methylated amorphous SiO2 with 2.8 Si-CH3/nm² and 1.4 OH/nm² (model of SiOCH), reaction O-H* + Cu(hfac)2 → O-Cu(hfac)* + Hhfac (Cu(hfac)2 = bis(hexafluoroacetylacetonato)copper), at a gas pressure of 10 Pa, in a 2.90 nm² simulation cell / transition-state theory on HSE06-D3(BJ)//r²SCAN+rVV10 (remark: r2SCAN+rVV10 missed its lab check on sticking probabilities; one patch of a glass that a learned potential made; the slab may have a lower form) / log10 of the net rate per site in s⁻¹, ignoring competing reactions (150 °C): -3.9 / log10 of the net rate per site in s⁻¹, ignoring competing reactions (250 °C): -3.6 / log10 of the net rate per site in s⁻¹, ignoring competing reactions (350 °C): -3.4 / log10 of the net rate per site in s⁻¹, ignoring competing reactions (450 °C): -3.2
NiSi(010) without adsorbates, in the Pnma convention that takes b as the shortest axis, reaction Hf(NMe2)4 → C8H23HfN4* + H* (by C-H scission; Hf(NMe2)4 = tetrakis(dimethylamido)hafnium) at a full inhibitor layer of aniline (bound by aniline → C6H6N* + H*; 2.7 per nm²), at a gas pressure of 10 Pa, in a 1.13 nm² simulation cell / transition-state theory on rev-vdW-DF2//r²SCAN+rVV10 (remark: not checked against measurements; assumes that the H is carried off; the slab has a lower form; with estimated vibrations) / log10 of the net rate per site in s⁻¹, ignoring competing reactions (150 °C): -15.4 / log10 of the net rate per site in s⁻¹, ignoring competing reactions (250 °C): -14.1 / log10 of the net rate per site in s⁻¹, ignoring competing reactions (350 °C): -13.1
bare W(110), reaction C2F3O* + H2O → C2HF3O + OH* at a full inhibitor layer of CF3COOH (bound by CF3COOH → C2OF3* + O* + ½ H2; 3.4 per nm²), 1.48 nm² cell, gas at 10 Pa / transition-state theory on r²SCAN+rVV10 (remark: this method missed its lab check on layers' densities and losses; the loss may only thin the layer) / log10 of the net rate per site in s⁻¹, ignoring competing reactions (150 °C): -3.8 / log10 of the net rate per site in s⁻¹, ignoring competing reactions (250 °C): -1.8 / log10 of the net rate per site in s⁻¹, ignoring competing reactions (350 °C): -0.5 / log10 of the net rate per site in s⁻¹, ignoring competing reactions (450 °C): 0.4
clean TiN(100) surface, reaction Mo(CO)6 → Mo(CO)5* + CO* at a full inhibitor layer of 1,3-dimethylimidazol-2-ylidene (bound by IMe → C5H7N2* + ½ H2; 3.4 per nm²), at a gas pressure of 10 Pa, in a 1.78 nm² simulation cell / transition-state theory on r²SCAN+rVV10 (remark: not checked against measurements; a product has no bond to the surface, and might desorb; an unconfirmed saddle; its electronic state is in doubt; the adsorbed precursor is ionized, so this holds only at about one per cell; the product can fall back, so it assumes a further step that takes 1 s; with estimated vibrations) / log10 of the net rate per site in s⁻¹, ignoring competing reactions (150 °C): -6.4 / log10 of the net rate per site in s⁻¹, ignoring competing reactions (250 °C): -8.2 / log10 of the net rate per site in s⁻¹, ignoring competing reactions (350 °C): -9.4
bare Cu(111) surface, reaction [C6H6N]* + Si(NCO)4 → NCO* + [C6H6N]Si(NCO)3 at a full inhibitor layer of aniline (bound by aniline → C6H6N* + ½ H2; 5.4 per nm²), less one molecule per cell,, at a gas pressure of 10 Pa, in a 1.48 nm² simulation cell / transition-state theory on optB88-vdW//r²SCAN+rVV10 (remark: not checked against measurements; a higher saddle may lie on the way; a lower path may exist; an inhibitor lifts off the surface, over an unknown barrier; an unconfirmed saddle; its electronic state is in doubt; the true top may be higher; with estimated vibrations) / log10 of the net rate per site in s⁻¹, ignoring competing reactions (150 °C): -8.4 / log10 of the net rate per site in s⁻¹, ignoring competing reactions (250 °C): -7.2 / log10 of the net rate per site in s⁻¹, ignoring competing reactions (350 °C): -6.3
bare Mo(110) surface, reaction MoF6 → MoF4* + F* + F* at a full inhibitor layer of (dimethylamino)trimethylsilane (bound by SiMe3(NMe2) → SiC5H14N* + ½ H2; 2.0 per nm²), at a gas pressure of 10 Pa, in a 1.54 nm² simulation cell / transition-state theory on r²SCAN+rVV10 (remark: not checked against measurements; other bonds change too; the inhibitors move aside, over an unknown barrier; with estimated vibrations) / log10 of the net rate per site in s⁻¹, ignoring competing reactions (250 °C): 4.2 / log10 of the net rate per site in s⁻¹, ignoring competing reactions (400 °C): 4.1 / log10 of the net rate per site in s⁻¹, ignoring competing reactions (550 °C): 4.1
OH-terminated amorphous Ta2O5 (4.7 OH nm⁻²), reaction Ru(tmm)(CO)3 → Ru(tmm)(CO)2* + CO (Ru(tmm)(CO)3 = tricarbonyl(trimethylenemethane)ruthenium) at a full inhibitor layer of butylphosphonic acid (bound by BuPO3H2 + OH* → PC4H10O3* + H2O; 4.7 per nm²), at a gas pressure of 10 Pa, in a 1.27 nm² simulation cell / transition-state theory on optB88-vdW//r²SCAN+rVV10 (remark: not checked against measurements; a structure isn't fully relaxed; from a constrained structure, not a true saddle; one patch of a glass that a learned potential made; other bonds change too; the final products' energy is unknown; the inhibitors move aside, over an unknown barrier; the slab has a lower form; with estimated vibrations) / log10 of the net rate per site in s⁻¹, ignoring competing reactions (150 °C): -109.8 / log10 of the net rate per site in s⁻¹, ignoring competing reactions (250 °C): -89.0 / log10 of the net rate per site in s⁻¹, ignoring competing reactions (350 °C): -74.8
pristine amorphous HfO2, reaction Mo(CO)6 → MoC6O6* (in which its C bonds to the surface's O), at a gas pressure of 10 Pa, in a 1.19 nm² simulation cell / transition-state theory on HSE06-D3(BJ)//r²SCAN+rVV10 (remark: r2SCAN+rVV10 missed its lab check on sticking probabilities; one patch of a glass that a learned potential made; the product can fall back, so it assumes a further step that takes 1 s) / log10 of the net rate per site in s⁻¹, ignoring competing reactions (150 °C): 1.6 / log10 of the net rate per site in s⁻¹, ignoring competing reactions (250 °C): -1.4 / log10 of the net rate per site in s⁻¹, ignoring competing reactions (350 °C): -3.5 / log10 of the net rate per site in s⁻¹, ignoring competing reactions (450 °C): -5.1
amorphous Si3N4 with 4.3 NH2 and 4.3 NH per nm², carrying the product of N-H* + CoCp2 → N-Co(C5H5)* + CpH, reaction Co(C5H5)* + H2 → CoH* + CpH, 1.16 nm² cell, gas at 10 Pa / transition-state theory on rev-vdW-DF2//r²SCAN+rVV10 (remark: not checked against measurements; a bond of the adsorbed molecule is much longer than in the gas; includes a rearrangement of the surface; its edge-sharing tetrahedra may be unusually reactive; one patch of a glass that a learned potential made; the precursor's own reaction is doubtful; the reference surface relaxed to a lower form; the slab has a lower form) / log10 of the net rate per site in s⁻¹, ignoring competing reactions (150 °C): -10.8 / log10 of the net rate per site in s⁻¹, ignoring competing reactions (250 °C): -7.3 / log10 of the net rate per site in s⁻¹, ignoring competing reactions (350 °C): -5.1 / log10 of the net rate per site in s⁻¹, ignoring competing reactions (450 °C): -3.4
bare Co(0001) surface, reaction MoCl5 → MoCl5* (between the inhibitors) at a full inhibitor layer of butylphosphonic acid (bound by BuPO3H2 → PC4H10O3* + ½ H2; 5.4 per nm²), less one molecule per cell,, at a gas pressure of 10 Pa, in a 1.47 nm² simulation cell / transition-state theory on r²SCAN+rVV10 (remark: not checked against measurements; each molecule is taken to wait as the bound ion; from a constrained structure, not a true saddle; the adsorbed precursor is ionized, so this holds only at about one per cell; the inhibitors move aside, over an unknown barrier; the product can fall back, so it assumes a further step that takes 1 s; the top may be a constrained point on the way into the layer; with estimated vibrations) / log10 of the net rate per site in s⁻¹, ignoring competing reactions (250 °C): 1.4 / log10 of the net rate per site in s⁻¹, ignoring competing reactions (400 °C): -0.3 / log10 of the net rate per site in s⁻¹, ignoring competing reactions (550 °C): -2.8
bare Ru(0001) surface, reaction Ru(tmm)(CO)3 → Ru(tmm)(CO)2* + CO* (Ru(tmm)(CO)3 = tricarbonyl(trimethylenemethane)ruthenium) at a full inhibitor layer of phenol (bound by phenol → C6H5O* + ½ H2; 2.5 per nm²), at a gas pressure of 10 Pa, in a 1.57 nm² simulation cell / transition-state theory on optB88-vdW//r²SCAN+rVV10 (remark: not checked against measurements; from a constrained structure, not a true saddle; the inhibitors move aside, over an unknown barrier; the product can fall back, so it assumes a further step that takes 1 s; the top may be a constrained point on the way into the layer; with estimated vibrations) / log10 of the net rate per site in s⁻¹, ignoring competing reactions (150 °C): -12.3 / log10 of the net rate per site in s⁻¹, ignoring competing reactions (250 °C): -12.7 / log10 of the net rate per site in s⁻¹, ignoring competing reactions (350 °C): -12.9
clean CoSi2(111) terminated by a Si-Co-Si trilayer, reaction MoO2Cl2 → MoO2Cl* + Cl* at a full inhibitor layer of (dimethylamino)trimethylsilane (bound by SiMe3(NMe2) → SiC5H14N* + H*; 2.7 per nm²), at a gas pressure of 10 Pa, in a 1.10 nm² simulation cell / transition-state theory on optB88-vdW//r²SCAN+rVV10 (remark: not checked against measurements; from a constrained structure, not a true saddle; the inhibitors move aside, over an unknown barrier; the product can fall back, so it assumes a further step that takes 1 s; the top may be a constrained point on the way into the layer; with estimated vibrations) / log10 of the net rate per site in s⁻¹, ignoring competing reactions (250 °C): -3.1 / log10 of the net rate per site in s⁻¹, ignoring competing reactions (400 °C): -5.1 / log10 of the net rate per site in s⁻¹, ignoring competing reactions (550 °C): -6.8
bare Pt(111) surface, reaction MoO2Cl2 → MoO2Cl* + Cl* at a full inhibitor layer of pyridine (bound by pyridine → C5H4N* + ½ H2; 4.2 per nm²), less one molecule per cell,, at a gas pressure of 10 Pa, in a 1.67 nm² simulation cell / transition-state theory on r²SCAN+rVV10 (remark: not checked against measurements; the product can fall back, so it assumes a further step that takes 1 s; with estimated vibrations) / log10 of the net rate per site in s⁻¹, ignoring competing reactions (250 °C): 1.5 / log10 of the net rate per site in s⁻¹, ignoring competing reactions (400 °C): 0.1 / log10 of the net rate per site in s⁻¹, ignoring competing reactions (550 °C): -2.3
OH-terminated amorphous Al2O3 (7.2 OH nm⁻²), reaction SiMe2Cl2 → SiMe2Cl* + Cl* (with one of the surface's OH pulled off it and onto the Si in the product's settled form, so that the unit has no bond to the surface; SiMe2Cl2 = dichlorodimethylsilane), at a gas pressure of 10 Pa, in a 1.11 nm² simulation cell / transition-state theory on HSE06-D3(BJ)//r²SCAN+rVV10 (remark: r2SCAN+rVV10 missed its lab check on sticking probabilities; a lower path may exist; a product has no bond to the surface, and might desorb; one patch of a glass that a learned potential made; the product can fall back, so it assumes a further step that takes 1 s; the slab has a lower form; with estimated vibrations) / log10 of the net rate per site in s⁻¹, ignoring competing reactions (150 °C): -4.0 / log10 of the net rate per site in s⁻¹, ignoring competing reactions (250 °C): -3.4 / log10 of the net rate per site in s⁻¹, ignoring competing reactions (350 °C): -3.0 / log10 of the net rate per site in s⁻¹, ignoring competing reactions (450 °C): -3.5
hydroxylated monoclinic ZrO2(-111), with 4.5 bridging OH per nm², reaction Zr(NMe2)4 → Zr(NMe2)3* + NMe2* (Zr(NMe2)4 = tetrakis(dimethylamido)zirconium) at a full inhibitor layer of acetylacetone (enol) (bound by Hacac + OH* → C5H7O2* + H2O; 3.0 per nm²), 1.33 nm² cell, gas at 10 Pa / transition-state theory on ωB97M-V//r²SCAN+rVV10 (remark: not checked against measurements; from a constrained structure, not a true saddle; the final products' energy is unknown; with estimated vibrations) / log10 of the net rate per site in s⁻¹, ignoring competing reactions (150 °C): -41.5 / log10 of the net rate per site in s⁻¹, ignoring competing reactions (250 °C): -35.2 / log10 of the net rate per site in s⁻¹, ignoring competing reactions (350 °C): -30.9
hydroxylated hexagonal La2O3(0001) (10.0 OH/nm²), reaction O-H* + Ru(EtCp)2 → O-Ru(EtCp)* + EtCpH (Ru(EtCp)2 = bis(ethylcyclopentadienyl)ruthenium) at a full inhibitor layer of butanethiol (bound by BuSH + OH* → C4H9S* + H2O; 5.8 per nm²), less one molecule per cell,, at a gas pressure of 10 Pa, in a 1.20 nm² simulation cell / transition-state theory on optB88-vdW//r²SCAN+rVV10 (remark: not checked against measurements; from a constrained structure, not a true saddle; the final products' energy is unknown; the slab has a lower form; the surface has many forms, and lower ones may exist; with estimated vibrations) / log10 of the net rate per site in s⁻¹, ignoring competing reactions (150 °C): -73.9 / log10 of the net rate per site in s⁻¹, ignoring competing reactions (250 °C): -60.1 / log10 of the net rate per site in s⁻¹, ignoring competing reactions (350 °C): -50.7
clean c-TaN(100), distorted, reaction C2H3O2* → C2H3O* + O* at a full inhibitor layer of acetic acid (bound by AcOH → C2H3O2* + ½ H2; 5.2 per nm²), A = 1.54 nm² per cell / transition-state theory on r²SCAN+rVV10 (remark: this method missed its lab check on layers' densities and losses; a structure isn't fully relaxed; faster ways of decomposing weren't searched; the ideal slab's distortion is peculiar to this cell; the product can fall back, so it assumes a further step that takes 1 s; the products may lie far above their lowest places; with estimated vibrations) / log10 of the net rate per site in s⁻¹, ignoring competing reactions (150 °C): -20.3 / log10 of the net rate per site in s⁻¹, ignoring competing reactions (250 °C): -16.4 / log10 of the net rate per site in s⁻¹, ignoring competing reactions (350 °C): -13.8 / log10 of the net rate per site in s⁻¹, ignoring competing reactions (450 °C): -11.9
amorphous MoO3 with 4.1 OH per nm² (a model of molybdenum's native oxide), carrying the product of O-H* + Ru(tmm)(CO)3 → O-Ru(CO)3(tmm·H)*, reaction Ru(CO)3(tmm·H)* + H2 → RuH(CO)3(tmm·H)* + H* (with that H on an atom that held the fragment), 1.46 nm² cell, gas at 10 Pa / transition-state theory on rev-vdW-DF2//r²SCAN+rVV10 (remark: not checked against measurements; a lower path may exist; one patch of a glass that a learned potential made; the path was followed in a higher electronic state; the product can fall back, so it assumes a further step that takes 1 s; with estimated vibrations) / log10 of the net rate per site in s⁻¹, ignoring competing reactions (150 °C): -22.2 / log10 of the net rate per site in s⁻¹, ignoring competing reactions (250 °C): -20.1 / log10 of the net rate per site in s⁻¹, ignoring competing reactions (350 °C): -18.7 / log10 of the net rate per site in s⁻¹, ignoring competing reactions (450 °C): -17.7
wurtzite-type CoO(0001) surface with a bridging OH coverage of 5.7 nm⁻² (model of the native oxide of Co), reaction O-H* + Ru(tmm)(CO)3 → O-Ru(CO)3(tmm·H)* (Ru(tmm)(CO)3 = tricarbonyl(trimethylenemethane)ruthenium) at a full inhibitor layer of (dimethylamino)trimethylsilane (bound by SiMe3(NMe2) + H* → SiC3H9* + C2H7N; 2.8 per nm²), less one molecule per cell,, at a gas pressure of 10 Pa, in a 1.40 nm² simulation cell / transition-state theory on optB88-vdW//r²SCAN+rVV10 (remark: not checked against measurements; the product can fall back, so it assumes a further step that takes 1 s; this method nearly closes the oxide's gap; with estimated vibrations) / log10 of the net rate per site in s⁻¹, ignoring competing reactions (150 °C): -8.4 / log10 of the net rate per site in s⁻¹, ignoring competing reactions (250 °C): -8.5 / log10 of the net rate per site in s⁻¹, ignoring competing reactions (350 °C): -9.4
wurtzite-phase ZnO(0001) hydroxylated to a coverage of 5.6 bridge-bonded OH per nm², reaction O-H* + HfCl4 → O-HfCl3* + HCl at a full inhibitor layer of (dimethylamino)trimethylsilane (bound by SiMe3(NMe2) + H* → SiC3H9* + C2H7N; 2.8 per nm²), at a gas pressure of 10 Pa, in a 1.44 nm² simulation cell / transition-state theory on ωB97M-V//r²SCAN+rVV10 (remark: not checked against measurements; a surface atom is drawn up, over an unknown barrier; from a constrained structure, not a true saddle; other bonds change too; the polar slab has an unscreened field; the top may be a constrained point on the way into the layer; with estimated vibrations) / log10 of the net rate per site in s⁻¹, ignoring competing reactions (150 °C): -3.0 / log10 of the net rate per site in s⁻¹, ignoring competing reactions (250 °C): -2.6 / log10 of the net rate per site in s⁻¹, ignoring competing reactions (350 °C): -2.2
Si0.5Ge0.5(100) with OH on each dimer's Si and H on its Ge, on alternate sides of the row, reaction Ge-H* + MoOCl4 → Ge-MoOCl3* + HCl, at a gas pressure of 10 Pa, in a 1.22 nm² simulation cell / transition-state theory on optB88-vdW//r²SCAN+rVV10 (remark: r2SCAN+rVV10 missed its lab check on sticking probabilities; an electron probably moves on adsorption; one random arrangement of the alloy; with estimated vibrations) / log10 of the net rate per site in s⁻¹, ignoring competing reactions (150 °C): 1.6 / log10 of the net rate per site in s⁻¹, ignoring competing reactions (250 °C): 3.6 / log10 of the net rate per site in s⁻¹, ignoring competing reactions (350 °C): 4.1 / log10 of the net rate per site in s⁻¹, ignoring competing reactions (450 °C): 4.1
H/Ge(100)-(2×1) at one H per dimer atom, reaction aniline → NHPh* + H* (by N-H scission), at a gas pressure of 10 Pa, in a 1.28 nm² simulation cell / transition-state theory on ωB97M-V//r²SCAN+rVV10 (remark: r2SCAN+rVV10 missed its lab check on sticking probabilities; the product can fall back, so it assumes a further step that takes 1 s) / log10 of the net rate per site in s⁻¹, ignoring competing reactions (150 °C): -11.9 / log10 of the net rate per site in s⁻¹, ignoring competing reactions (250 °C): -12.2 / log10 of the net rate per site in s⁻¹, ignoring competing reactions (350 °C): -12.4 / log10 of the net rate per site in s⁻¹, ignoring competing reactions (450 °C): -12.5
bare C54-TiSi2(001), reaction MoCl5 → MoCl4* + Cl* at a full inhibitor layer of bis(dimethylamino)dimethylsilane (bound by SiMe2(NMe2)2 → SiC4H12N* + C2H6N*; 1.3 per nm²), 1.57 nm² cell, gas at 10 Pa / transition-state theory on rev-vdW-DF2//r²SCAN+rVV10 (remark: not checked against measurements; from a constrained structure, not a true saddle; other bonds change too; the inhibitors move aside, over an unknown barrier; the product can fall back, so it assumes a further step that takes 1 s; the slab has a lower form; with estimated vibrations) / log10 of the net rate per site in s⁻¹, ignoring competing reactions (250 °C): -1.4 / log10 of the net rate per site in s⁻¹, ignoring competing reactions (400 °C): -0.7 / log10 of the net rate per site in s⁻¹, ignoring competing reactions (550 °C): -0.2